Ru-Co-Ni-Al compound RuCoNiAl3 [#156]
functional: r2SCAN
lattice parameter a: 4.090 angstrom
lattice parameter c: 5.015 angstrom
mass density: 6.849 g/cm³
average distance from each atom to its closest neighbor: 2.473 angstrom

SnSi4C5 [#82]
functional: PBEsol
remark: doubtful
conduction-band effective mass: 0.31 m_e